[GAM] Sr3SnGe2F18 [R32]: alloy formation enthalpy from the P312 parent compounds SrSnF6 and SrGeF6 = -1.476 meV/atom
[PBEsol+DMFT] orthorhombic PtCoFe2B2(110) surface [Fmm2], film thickness 5.5 Å: largest persistent d-electron local moment in the paramagnet = 2.539 μB, maximum instantaneous local moment of a d shell = 2.765 μB
[PBEsol] monoclinic AgLaBaS3 [C2/m], La_Ag^0 defect, 36-atom host supercell, chemical potentials taken from the elemental phases: formation enthalpy = -2.2 eV
[HSE06] tetragonal In6Co [P4/mmm], v_Co^0 defect, supercell size: 28 atoms, chemical potential limit: In-rich (remark: doubtful: it includes the strain energy of another functional's geometry): formation enthalpy = 0.2 eV
[LDA] cubic CuAu [Pm-3m]: density of electronic states g(E) within roughly 0.2 eV on either side of the Fermi level = 0.304 states/eV per atom, mean Fermi speed = 10.80 10⁵ m/s
[HSE06+BSE] Lu2SiGeO7 [Cm]: index of refraction at 589 nm (excitons included) = 1.875
[PET-MAD-S 1.6 (machine-learned potential)] tetragonal ZnTiMg [P4/nmm]: shear modulus (VRH average) = 36.55 GPa, E_VRH = 92.28 GPa, c11 = 94.76 GPa, c12 = 53.35 GPa, c13 = 51.34 GPa, c33 = 82.63 GPa
[HSE06+D3(BJ)] orthorhombic ZrGeSSe3 [Cmc21], Y_Zr defect, 1 in every 6 substituted (remark: doubtful: it includes the strain energy of another functional's geometry): substitutional energy = 0.2 eV